Calculated properties

When a Cl atom (bonded to Sn, and to Hf of the surface) of intact adsorbed SnCl4 on amorphous HfO2 with 6.7 OH groups/nm² (coverage = 0.84/nm2) is calculated with r²SCAN+rVV10 (remark: one small patch, and a learned potential made the glass), the d_Cl-Sn is 2.49 Å, the adsorbate–substrate bond distance d(Cl–Hf) is 2.77 Å and the vertical position with respect to the top non-H surface atom prior to adsorption is -0.5 Å.